Crystal & Case & Functional & Remark & Result \\
\hline
amorphous HfO2 surface with an OH density of 6.7 nm⁻² & reaction O-[C4H12NSi]* + Hf(NMe2)4 → O-Hf(NMe2)3* + [C4H12NSi]NMe2 (Hf(NMe2)4 = tetrakis(dimethylamido)hafnium) at a full inhibitor layer of bis(dimethylamino)dimethylsilane (bound by SiMe2(NMe2)2 + H* → SiC4H12N* + C2H7N; 1.7 per nm²), less one molecule per cell,, 1.19 nm² cell & optB88-vdW//r2SCAN+rVV10 & not checked against measurements; one patch of a glass that a learned potential made; other bonds change too; the separated products may be too high & reaction energy to the fully separated products, referenced to the separated reactants -0.26 eV \\
H2* + Cl* → HCl* + H* on tetragonal MoSi2 (112), Si-terminated surface & - & rev-vdW-DF2 & not checked against measurements & ΔrE for separately adsorbed species 0.77 eV \\
amorphous SiOCN (hydrogen content 11 at.%, cell composition Si40O40N18C10H14) & reaction Si-O + H2 → Si-H + H-O of one molecule with one Si-O bond, at one 1.68 Å bond picked for a low transition state, with the attacked Si bonded to 2 O, 1 N and 1 C, and the leaving O to 2 Si at an angle of 153° to the bond & r2SCAN+rVV10 & this method missed its lab check on reaction energies; the glass is a bond-switching model & E(product) − E(empty glass) − E(free molecule) 0.45 eV \\
reaction Ru(chd)(CO)2* → Ru(CO)2* + chd* on Ru(10-11) & chd: 1,3-cyclohexadiene & r2SCAN+rVV10//rev-vdW-DF2 & this method puts whole depositions too far uphill & ΔrE for separately adsorbed species -0.68 eV \\
the reaction CH2CHC* → CHCHC* + H* on Al-terminated γ-TiAl(110) & - & r2SCAN+rVV10//rev-vdW-DF2 & not checked against measurements; the slab's lower magnetic state isn't used & ΔrE for separately adsorbed species -0.47 eV \\
surface reaction NH3(ads) + O(ads) → NH2(ads) + OH(ads) on Mo(110) bearing 8.0 preadsorbed O per nm² & 1.12 nm² cell & optB88-vdW//rev-vdW-DF2 & not checked against measurements & ΔrE for separately adsorbed species 0.34 eV \\
amorphous Al2O3 surface with an OH density of 7.2 nm⁻² & reaction Hf(NEtMe)4 → Hf(NEtMe)3* + NEtMe* (Hf(NEtMe)4 = tetrakis(ethylmethylamido)hafnium), 2.22 nm² cell & rev-vdW-DF2//r2SCAN+rVV10 & not checked against measurements; one patch of a glass that a learned potential made; the slab has a lower form & E(adsorbed products) − E(separated reactants), with the surface annealed -1.27 eV \\
CH3CCH* → CH3CC* + H* on Al/Co-terminated CoAl(110) & - & RPBE//rev-vdW-DF2 & not checked against measurements & ΔrE for separately adsorbed species 0.07 eV \\
TiO2 in non-crystalline form & reaction Ti-O + NH3 → Ti-NH2 + H-O of one molecule with one Ti-O bond, at one 1.92 Å bond picked for a low transition state, with the attacked Ti bonded to 5 O, and the leaving O to 3 Ti at angles of 105° and 114° to the bond & rev-vdW-DF2 on r2SCAN+rVV10 geometries & the same calculation in r2SCAN+rVV10 missed its lab check on reaction energies; a learned potential made the glass; other bonds change too; the search is unsure in glasses with a metal; the attacked bond doesn't fully break & E(product) − E(empty glass) − E(free molecule) 0.26 eV \\
the reaction AlH(CH3)2F* → AlH(CH3)2* + F* on Al-terminated RuAl(100) & - & optB88-vdW//rev-vdW-DF2 & this method puts whole depositions too far uphill & ΔrE for separately adsorbed species 0.25 eV \\
clean Si(001) 2×1 & reaction NH3(g) → NH2* + H* (dissociative adsorption; NH2 goes to the Si atom and H to the Ge atom) at neighbouring atoms of two dimers in one row (bare Si and bare Ge), 2.36 nm² cell & rev-vdW-DF2//r2SCAN+rVV10 & not checked against measurements; a state with two lone dangling bonds may have a lower, spin-polarized form & energy of reaction, from isolated reactants to product -1.26 eV \\
AlHF2* → AlF2* + H* on the Al-terminated Al3Ti(110) surface & - & r2SCAN+rVV10//rev-vdW-DF2 & this method puts whole depositions too far uphill & ΔrE for separately adsorbed species 0.08 eV \\
Ti(NH3)Cl3* → Ti(NH2)Cl3* + H* on N/Ti-terminated TiN(100) & - & rev-vdW-DF2 & this method puts whole depositions too far uphill & ΔrE for separately adsorbed species -0.58 eV \\
reaction Co(acac)2* → Co(acac)* + acac* on Si-terminated CoSi2(111) & acac: acetylacetonate & rev-vdW-DF2 & this method puts whole depositions too far uphill & ΔrE for separately adsorbed species -0.90 eV \\
Si2N2O in non-crystalline form & reaction Si-N + H2O → Si-OH + H-N of one molecule with one Si-N bond, lowest found in a search over such bonds & r2SCAN on r2SCAN+rVV10 geometries & the same calculation in r2SCAN+rVV10 missed its lab check on reaction energies; a learned potential made the glass & E(product) − E(empty glass) − E(free molecule) -1.75 eV \\
methylated a-SiO2 slab modeling SiOCH, bearing 2.8 Si-CH3 groups and 1.4 OH groups per nm² & reaction O-H* + Hf(NMe2)4 → O-Hf(NMe2)3* + HNMe2 (Hf(NMe2)4 = tetrakis(dimethylamido)hafnium) at a full inhibitor layer of bis(dimethylamino)dimethylsilane (bound by SiMe2(NMe2)2 + H* → SiC4H12N* + C2H7N; 0.7 per nm²), 1.45 nm² cell & HSE06-D3(BJ)//r2SCAN+rVV10 & not checked against measurements; one patch of a glass that a learned potential made; the slab may have a lower form & E(adsorbed products) − E(separated reactants) -1.65 eV; reaction energy to the fully separated products, referenced to the separated reactants -0.98 eV \\
reaction SiBr* → Br* + Si* on Si/Ti-terminated C54-TiSi2(131) (axes a < b < c) & - & RPBE//rev-vdW-DF2 & not checked against measurements & ΔrE for separately adsorbed species -1.48 eV \\
the reaction Ti(CH3)* → Ti(CH2)* + H* on Si-terminated TiSi(210) (axes b < c < a) & - & r2SCAN+rVV10//rev-vdW-DF2 & this method puts whole depositions too far uphill & ΔrE for separately adsorbed species 0.41 eV \\
amorphous SiBCN (hydrogen content 8 at.%, cell composition Si28B24N54C8H10) & reaction Si-N + HF → Si-F + H-N of one molecule with one Si-N bond, lowest found in a search over such bonds & rev-vdW-DF2 on r2SCAN+rVV10 geometries & the same calculation in r2SCAN+rVV10 missed its lab check on reaction energies; the glass is a bond-switching model; this glass's gap and easiest reactions may be those of defects & E(product) − E(empty glass) − E(free molecule) -2.66 eV \\
amorphous Si3N4 with 4.3 NH2 and 4.3 NH per nm² & reaction N-H* + Hf(NMe2)4 → N-Hf(NMe2)3* + HNMe2 (first ligand exchange), 1.16 nm² cell & rev-vdW-DF2//r2SCAN+rVV10 & not checked against measurements; its edge-sharing tetrahedra may be unusually reactive; one patch of a glass that a learned potential made & reaction energy with both reactants and products at infinite separation -0.62 eV; pre-desorption reaction energy, from separated reactants to adsorbed products -1.15 eV; desorption energy E_des (gaseous product) 0.54 eV \\
Si(111) whose top-layer Si atoms each carry one H & etch step (*Si)3SiH + Br2(g) → (*Si)2SiHBr + *SiBr (Br2 breaking the Si-Si back bond), 1.15 nm² cell & HSE06-D3(BJ)//r2SCAN+rVV10 with a ωB97M-V cluster correction & not checked against measurements; a ligand bridges two atoms, which the equation doesn't show; other bonds change too & reaction energy referenced to the separated reactants 0.08 eV \\
formation of MoI* and NH2* from Mo(NH2)I* on the Mo/N-terminated (001) facet of β-phase Mo2N & - & rev-vdW-DF2 & this method puts whole depositions too far uphill; the program warned about an electronic state & ΔrE for separately adsorbed species 0.72 eV \\
Ir(111): cyclo[C(CH3)CH2CH2CH2CH2]* → cyclo[C(CH3)CH2CH2CH2CH]* + H* & - & rev-vdW-DF2 & not checked against measurements & ΔrE for separately adsorbed species -0.42 eV \\
elementary step CH3CHCH2* + * → CH3CHCH* + H* on θ-CuAl2(001) with Al termination & - & RPBE//rev-vdW-DF2 & not checked against measurements & ΔrE for separately adsorbed species 0.14 eV \\
the reaction Ta(CH3CH(CH2)CH3)F4* + H* → TaF4* + CH3CH(CH3)CH3* on Al-terminated Al3Ta(110) & - & RPBE//rev-vdW-DF2 & this method puts whole depositions too far uphill & ΔrE for separately adsorbed species -1.10 eV \\
adsorbate-free monoclinic WO3(001) & reaction SiMe3(NMe2) → SiMe3* + NMe2* (dissociative adsorption), 1.08 nm² cell & HSE06-D3(BJ)//r2SCAN+rVV10 & not checked against measurements; a structure isn't fully relaxed & energy of reaction, from isolated reactants to product -0.57 eV \\
reaction cyclo[C(CH3)(SiH3)CHCHCHCH]* → (MeCp)* + SiH3* on Sc/Si-terminated ScSi(010) (axes c < a < b) & - & RPBE//rev-vdW-DF2 & not checked against measurements; the program warned about an electronic state & ΔrE for separately adsorbed species -1.37 eV \\
reaction cyclo[C(CH2CH3)(SiH2)CHCHCHCH]* → (EtCp)* + SiH2* on Ni/Si-terminated NiSi(010) (axes b < a < c) & - & RPBE//rev-vdW-DF2 & not checked against measurements & ΔrE for separately adsorbed species -0.51 eV \\
Zr2Al2O7 in non-crystalline form & reaction Zr-O + H2O → Zr-OH + H-O of one molecule with one Zr-O bond, at one 1.97 Å bond picked for a low product, with the attacked Zr bonded to 6 O, and the leaving O to 3 Zr at angles of 104° and 146° to the bond & r2SCAN on r2SCAN+rVV10 geometries & the same calculation in r2SCAN+rVV10 missed its lab check on reaction energies; a learned potential made the glass; other bonds change too; the search is unsure in glasses with a metal; the molecule splits at another bond first; the attacked bond doesn't fully break & E(product) − E(empty glass) − E(free molecule) -0.70 eV \\
methyl-terminated OSG (SiCOH) with Me/Si ≈ 0.33 (Si30C10O55H30 cell) & reaction Si-O + NH3 → Si-NH2 + H-O of one molecule with one Si-O bond, at one 1.61 Å bond picked as typical, with the attacked Si bonded to 4 O, and the leaving O to 2 Si at an angle of 132° to the bond & r2SCAN+rVV10 & this method missed its lab check on reaction energies; the glass is a bond-switching model & E(product) − E(empty glass) − E(free molecule) 0.91 eV \\
the reaction CH3CH* → CH3C* + H* on Si-terminated IrSi(011) (axes b < a < c) & - & r2SCAN+rVV10//rev-vdW-DF2 & not checked against measurements & ΔrE for separately adsorbed species 0.62 eV \\
bare Co(0001) & reaction C4H9S* → C4H9* + S* at a full inhibitor layer of butanethiol (bound by BuSH → C4H9S* + ½ H2; 6.1 per nm²), 1.47 nm² cell & RPBE//r2SCAN+rVV10 & r2SCAN+rVV10 missed its lab check on layers' densities and losses; other bonds change too; the products may lie far above their lowest places & ΔE_rxn to the adsorbed products 1.07 eV \\